Calculated properties

| compound | space group | system | theory | remark | result | measured |
|---|---|---|---|---|---|---|
| L12 Ni3Fe | - | - | GGA-PBEsol | doubtful | mean Fermi velocity 2.884 10⁵ m/s | - |
| CrSb2O6 | P42/mnm | - | TM | - | magnetic moment 0.32 μB per atom | - |
| TaAu3 | I4/mmm | - | r²SCAN+SOC | - | formation energy -0.01 eV per atom | - |
| ZnSiP2 | Aem2 | - | HSE | - | calculated smallest direct gap 0.950 eV | ZnSiP2 (I-42d): smallest direct gap = 3.03 eV (80 K, thermoreflection) |
| Be3Zn4S5Se2 | R3m | - | HSE | - | lattice constant a 3.724 Å; lattice constant c 64.39 Å; density 3.909 g/cm³; mean distance to the nearest neighbour 2.233 Å; shortest distance from Be to its first shell of neighbours 2.084 Å; longest distance from Be to its first shell of neighbours 2.273 Å | - |
| SrCaNI | R-3m | - | GGA-PBEsol | doubtful | hole mass (harmonic mean over directions) 2.395 m_e | - |
| Pb2STe | C2/m | - | HSE | - | calculated band gap 1.07 eV | - |
| WCu5 | Amm2 | -1.5% isotropic strain within the (100) plane | PET-OMat-S (machine-learned potential) | - | energy relative to the unstrained cell 5.982 meV/atom; mean in-plane stress, positive in tension -5.265 GPa | - |